Simulation summary

We ran ωB97M-V//r2SCAN+rVV10 on the reaction O-H* + Si3H8 → O-SiH(SiH3)2* + H2 on amorphous HfO2 with 6.7 OH/nm² (lateral cell area: 1.19 nm²) (remark: r2SCAN+rVV10 missed its lab check on barriers; one patch of a glass that a learned potential made) and found that its activation barrier (from the adsorbed state) is 1.13 eV and its transition-state energy (relative to the separated reactants) is 0.25 eV.
When the reaction Ge-H* + HfCl4 → Ge-Cl* + HfHCl3 on Ge(100)-(2×1), with one H on each dimer atom (1.28 nm² cell) is calculated with ωB97M-V//r2SCAN+rVV10 (remark: r2SCAN+rVV10 missed its lab check on barriers), the activation barrier (from the adsorbed state) is 1.38 eV and the transition-state energy (relative to the separated reactants) is 0.71 eV.
When the reaction [C8H17O3P]H* + Ru(EtCp)2 → [C8H17O3P]Ru(EtCp)* + EtCpH (Ru(EtCp)2 = bis(ethylcyclopentadienyl)ruthenium) at a full inhibitor layer of octylphosphonic acid (bound by OctPO3H2 → PC8H18O3* + ½ H2; 5.0 per nm²), less one molecule per cell, on bare TiN(100) (1.78 nm² cell) is calculated with r2SCAN+rVV10 (remark: not checked against measurements; a lower path may exist; from a constrained structure, not a true saddle; its electronic state is in doubt), the activation barrier (from the adsorbed state) is 7.70 eV.
When the reaction MoO2Cl2 → MoO2Cl* + Cl* (opening one of the surface's Si-Ge bonds) on Si0.5Ge0.5(100), with OH on each dimer's Si and H on its Ge, on alternate sides of the row (1.22 nm² cell) is calculated with optB88-vdW//r2SCAN+rVV10 (remark: r2SCAN+rVV10 missed its lab check on barriers; a lower, reacted state exists; its electronic state is in doubt; one random arrangement of the alloy; other bonds change too), the activation barrier (from the adsorbed state) is 0.70 eV.
When the reaction MoO2(acac)* + H2 → (MoO2(acac)·H2)* (with its H-H bond parted) on amorphous TiO2 with 4.1 OH per nm² after the reaction O-H* + MoO2(acac)2 → O-MoO2(acac)* + Hacac (lateral cell area: 1.46 nm²) is calculated with optB88-vdW//r2SCAN+rVV10 (remark: not checked against measurements; one patch of a glass that a learned potential made; the precursor's own reaction is doubtful), the activation barrier (from the adsorbed state) is 2.10 eV and the transition-state energy (relative to the separated reactants) is 1.97 eV.
When the reaction Cl* + RuO4 → RuO4Cl* (bound by one of its O in the place of that Cl) on (101) face of α-cristobalite (SiO2) bearing 4.9 chlorine atoms per square nanometer (lateral cell area: 1.63 nm²) is calculated with rev-vdW-DF2//r2SCAN+rVV10 (remark: r2SCAN+rVV10 missed its lab check on barriers), the activation barrier (from the adsorbed state) is 1.30 eV and the transition-state energy (relative to the separated reactants) is 1.02 eV.
When the reaction Ru(EtCp)2 → Ru(EtCp)* + EtCp* (Ru(EtCp)2 = bis(ethylcyclopentadienyl)ruthenium) on amorphous Al2O3 with 7.2 F per nm² (1.11 nm² cell) is calculated with HSE06-D3(BJ)//r2SCAN+rVV10 (remark: r2SCAN+rVV10 missed its lab check on barriers; an unconfirmed saddle; crowded by its periodic images; one patch of a glass that a learned potential made; the saddle may be that of another motion; the slab has a lower form), the activation barrier (from the adsorbed state) is 3.54 eV and the transition-state energy (relative to the separated reactants) is 2.16 eV.
We ran rev-vdW-DF2//r2SCAN+rVV10 on the reaction MoCl5 → MoCl5* (between the inhibitors) at a full inhibitor layer of FC6H4NH2 (bound by FC6H4NH2 → C6H5NF* + ½ H2; 2.7 per nm²) on clean W(110) (lateral cell area: 1.48 nm²) (remark: not checked against measurements; the adsorbed precursor is ionized, so this holds only at about one per cell; the inhibitors move aside, over an unknown barrier; the top may be a constrained point on the way into the layer) and found that its activation barrier (from the adsorbed state) is 1.78 eV.
We ran r2SCAN+rVV10 on the reaction Hf(NEtMe)4 → Hf(NEtMe)3* + NEtMe* (Hf(NEtMe)4 = tetrakis(ethylmethylamido)hafnium) at a full inhibitor layer of pyridine (bound by pyridine → pyridine*; 2.5 per nm²) on clean Ru(0001) (lateral cell area: 1.57 nm²) (remark: not checked against measurements; an unconfirmed saddle; the inhibitors move aside, over an unknown barrier) and found that its activation barrier (from the adsorbed state) is 1.35 eV.
We ran ωB97M-V//r2SCAN+rVV10 on the reaction Ru(PhEt)* + H2 → Ru(PhEt)(H2) (which leaves the surface, with the co-reactant's H-H bond parted) on amorphous Si3N4 with 4.3 NH2 and 4.3 NH per nm², carrying the product of Ru(PhEt)(Et-chd) → Ru(PhEt)* + Et-chd (lateral cell area: 1.16 nm²) (remark: not checked against measurements; a higher saddle may lie on the way; a lower path may exist; a spin crossing wasn't calculated; includes a rearrangement of the surface; its edge-sharing tetrahedra may be unusually reactive; its electronic state is in doubt; one patch of a glass that a learned potential made; the precursor's own reaction is doubtful; the reference surface relaxed to a lower form; the slab has a lower form; the surface rearranged as it relaxed) and found that its activation barrier (from the adsorbed state) is 0.69 eV.
When the reaction Ru(acac)3 → Ru(acac)2* + acac* (Ru(acac)3 = tris(acetylacetonato)ruthenium) on clean Pt(111) (lateral cell area: 1.67 nm²) is calculated with r2SCAN+rVV10 (remark: this method missed its lab check on barriers; a higher saddle may lie on the way; its electronic state is in doubt; the adsorbed molecule has a nearly broken bond; the saddle may be that of another motion), the activation barrier (from the adsorbed state) is 0.90 eV.
When the reaction MoH(MeCp)(CO)(NO)* + H2 → MoH2(CO)(NO)* + MeCpH on Si(100)-(2×1), with one H on each dimer atom, carrying the product of Mo(MeCp)(CO)2(NO) → Mo(MeCp)(CO)(NO)* + CO (lateral cell area: 1.18 nm²) is calculated with ωB97M-V//r2SCAN+rVV10 (remark: not checked against measurements; a lower path may exist), the activation barrier (from the adsorbed state) is 1.58 eV and the transition-state energy (relative to the separated reactants) is 1.50 eV.
We ran RPBE//r2SCAN+rVV10 on the reaction Ru(C6H6)(chd) → Ru(chd)* + C6H6* (Ru(C6H6)(chd) = (benzene)(1,3-cyclohexadiene)ruthenium) on bare Cu(111) (0.88 nm² cell) (remark: r2SCAN+rVV10 missed its lab check on barriers; from a constrained structure, not a true saddle) and found that its activation barrier (from the adsorbed state) is 2.07 eV and its transition-state energy (relative to the separated reactants) is 2.62 eV.
When the reaction Ru(EtCp)2 → C14H17Ru* + H* (by C-H scission; Ru(EtCp)2 = bis(ethylcyclopentadienyl)ruthenium) at a full inhibitor layer of aniline (bound by aniline → C6H6N* + ½ H2; 3.0 per nm²) on clean Rh(111) (lateral cell area: 0.99 nm²) is calculated with rev-vdW-DF2//r2SCAN+rVV10 (remark: not checked against measurements; crowded by its periodic images; its electronic state is in doubt; r2SCAN+rVV10's magnetism here may be an artefact), the activation barrier (from the adsorbed state) is 1.93 eV.
We ran RPBE//r2SCAN+rVV10 on the reaction Ru(C6H6)(chd) → Ru(C6H6)* + chd* (Ru(C6H6)(chd) = (benzene)(1,3-cyclohexadiene)ruthenium) on bare C54-TiSi2(001) (1.57 nm² cell) (remark: r2SCAN+rVV10 missed its lab check on barriers; from a constrained structure, not a true saddle; the adsorbed molecule has a nearly broken bond; the slab has a lower form) and found that its activation barrier (from the adsorbed state) is 0.37 eV.
We ran RPBE//r2SCAN+rVV10 on the reaction Ru(tmm)(CO)3 → C7H5O3Ru* + H* (by C-H scission, on the surface's metal atoms; Ru(tmm)(CO)3 = tricarbonyl(trimethylenemethane)ruthenium) on bare (001) surface of tetragonal β-Mo2N-type W2N (lateral cell area: 1.46 nm²) (remark: r2SCAN+rVV10 missed its lab check on barriers; its electronic state is in doubt; the adsorbed molecule has a nearly broken bond; the slab has a lower form) and found that its activation barrier (from the adsorbed state) is 0.61 eV.